Computed values

rev-vdW-DF2 gives orthorhombic ordered Ge₀.₅Si₄.₅C (Pmm2) a density of electronic states g(E) within roughly 0.4 eV on either side of the Fermi level of 0.050 states/eV per atom.
SG4 predicts that orthorhombic Al1 Co2 Ni1 Pt1 Si1 (I2₁2₁2₁) (-1.5% biaxial strain in the (100) plane) has a density of electronic states g(E) within roughly 0.4 eV on either side of the Fermi level of 0.973 states/eV per atom, a strain energy Es of 5.057 meV atom⁻¹ and an average of the two in-plane principal stresses (tension taken as positive) of -3.995 GPa.
r²SCAN+rVV10 predicts that orthorhombic Co2 Fe2 Mn1 Sc1 (Imm2) has a density of electronic states g(E) within roughly 0.4 eV on either side of the Fermi level of 0.434 states/eV per atom, a spin polarisation near the Fermi level of -42.50 %, a highest spin moment of any atom of 3.788 μB and a ΔH_mix relative to ScMnFe₄ (F-43m) and ScMnCo₄ (F-43m) of -90.09 meV atom⁻¹.
mBEEF predicts that MnFe2Al3 (Cmmm) has a density of electronic states g(E) within roughly 0.4 eV on either side of the Fermi level of 0.556 states/eV per atom, a spin polarisation near the Fermi level of -44.18 % and a highest spin moment of any atom of 3.163 μB.
DFT-PBEsol gives trigonal ordered Ti₁.₅Zr₁.₅MoC₄ (P3m1) a density of electronic states g(E) within roughly 0.4 eV on either side of the Fermi level of 0.546 states/eV per atom, a VRH shear modulus G of 23.05 GPa, a VRH-averaged elastic modulus E of 66.21 GPa, a C11 of 214.2 GPa, a C12 of 186.8 GPa and a C13 of 153.0 GPa.
BEEF-vdW gives orthorhombic ordered Sr₀.₅Ca₀.₅AgCuSi₂ (C222) a density of electronic states g(E) within roughly 0.4 eV on either side of the Fermi level of 0.325 states/eV per atom and a ΔH_mix relative to SrAgCuSi₂ (I-4m2) and CaAgCuSi₂ (I-4m2) of 3.702 meV atom⁻¹.
PBEsol+SOC predicts that tetragonal Nb1 Sc2 Si2 V1 (P-4m2) has a density of electronic states g(E) within roughly 0.4 eV on either side of the Fermi level of 0.823 states/eV per atom and a maximum magnitude of the site-projected orbital moment of 0.001 μB.
OFR2 predicts that tetragonal Bi1 Nb2 V1 (P4/mmm) has a density of electronic states g(E) within roughly 0.4 eV on either side of the Fermi level of 0.713 states/eV per atom.
DFT (LDA) gives AlB2-type MnB₂ a density of electronic states g(E) within roughly 0.4 eV on either side of the Fermi level of 0.353 states/eV per atom and a highest spin moment of any atom of 1.885 μB. In experiments on it, the ordered moment is 2.6 μB (for Mn, 77 K).
r²SCAN+D3(BJ) predicts that monoclinic ordered Al₂Hf₀.₅Zr₀.₅N₂ (P2/m) has a density of electronic states g(E) within roughly 0.4 eV on either side of the Fermi level of 0.269 states/eV per atom and a ΔH_mix relative to Al₂ZrN₂ (R-3m) and Al₂HfN₂ (R-3m) of 1.010 meV atom⁻¹.
DFT-r2SCAN predicts that orthorhombic Co3 Nb1 (Fmmm) has a density of electronic states g(E) within roughly 0.4 eV on either side of the Fermi level of 0.872 states/eV per atom, a spin polarisation near the Fermi level of -62.08 % and a highest spin moment of any atom of 1.274 μB.
BEEF-vdW predicts that Pd4SiGe (Imma) has a density of electronic states g(E) within roughly 0.4 eV on either side of the Fermi level of 0.223 states/eV per atom.